Computed values

Calculations on the ligand transfer F* + Si(CH3)4 → CH3* + SiF(CH3)3, which hands CH3 to a top Hf atom (originally bonded to 6 F) on a-HfOF₂ (1.39 nm² cell) with r2SCAN+rVV10 (remark: not checked against measurements; one site of one small amorphous model) yield an E_ads before reaction (negative = bound) of -0.83 eV, an overall reaction energy, separated reactants to separated products of 0.70 eV, a reaction energy before product desorption, relative to the separated reactants of -0.04 eV and a reaction energy of the product desorption step of 0.74 eV.
Calculations on the ligand transfer F* + SiFCl3 → Cl* + SiF2Cl2, which hands Cl to a top Al atom (originally bonded to 3 O and 3 F) on surface-fluorinated α-Al₂O₃(0001), 15.3 F nm⁻² (1.37 nm² cell) with ωB97M-V//r2SCAN+rVV10 (remark: not checked against measurements) yield an E_ads before reaction (negative = bound) of -0.32 eV and an overall reaction energy for the lowest-energy surface structure found, separated reactants to separated products of 0.53 eV.
Calculations on the reaction AsH2C(CH3)3(g) → AsHC(CH3)3* + H* (dissociative adsorption) at two neighbouring top atoms (bare Si and bare Si) on H-covered Si(111) surface, apart from the reacting sites (1.15 nm² cell) with HSE06-D3(BJ)//r2SCAN+rVV10 (remark: not checked against measurements) yield an E_ads before reaction (negative = bound) of -1.46 eV and an E_rxn (product vs. separated reactants) of -2.90 eV.
Calculations on the etch step (*Ge)2GeBr2 + HBr(g) → (*Ge)GeBr3 + *GeH (HBr breaking the Ge-Ge back bond; once the site has reacted with 1 HBr) on H-terminated Ge(111) (one H per surface Ge atom) (1.25 nm² cell) with RPBE//r2SCAN+rVV10 (remark: not checked against measurements) yield an adsorption energy E_ads before reaction (negative = exothermic) of 0.02 eV and an energy of reaction (infinitely separated reactants to product) of 0.20 eV.
Calculations on the ligand transfer F* + Al(CH3)3 → CH3* + AlF(CH3)2, which hands CH3 to a top La atom (originally bonded to 9 F; already with 2 CH3 in place of as many F) on (0001)-oriented LaF₃ surface (1.33 nm² cell) with rev-vdW-DF2//r2SCAN+rVV10 (remark: not checked against measurements) yield an E_ads before reaction (negative = bound) of -1.28 eV and a reaction energy before product desorption, relative to the separated reactants of -0.06 eV.
With rev-vdW-DF2//r2SCAN+rVV10, we obtain for the etch step *AsH + HCl(g) → Cl (on 1 Ga) + *AsH-H (HCl splitting its H-Cl bond; once the site has reacted with 1 HCl) on bare (110)-oriented GaAs substrate (1.35 nm² cell) (remark: not checked against measurements) an adsorption energy E_ads before reaction (negative = exothermic) of -0.67 eV and an energy of reaction (infinitely separated reactants to product) of -0.38 eV.
Calculations on the ligand transfer F* + SiCl(CH3)3 → Cl* + SiF(CH3)3, which hands Cl to a top Al atom (originally bonded to 4 F and 2 O) on a-AlOF (1.39 nm² cell) with ωB97M-V//r2SCAN+rVV10 (remark: not checked against measurements; one site of one small amorphous model; the starting site has a lower form) yield an E_ads before reaction (negative = bound) of -0.70 eV, an overall reaction energy, separated reactants to separated products of -0.10 eV, a reaction energy before product desorption, relative to the separated reactants of -1.38 eV and a reaction energy of the product desorption step of 1.29 eV.
Calculations on the reaction H2O(g) → OH* + H* (dissociative adsorption; OH goes to the Sn atom and H to the Ge atom) at neighbouring atoms of two dimers in one row (bare Ge and bare Sn) on bare Ge(001)-2×1 surface (2.56 nm² cell) with r2SCAN+rVV10 (remark: not checked against measurements) yield an E_ads before reaction (negative = bound) of -0.68 eV and an E_rxn (product vs. separated reactants) of -0.74 eV.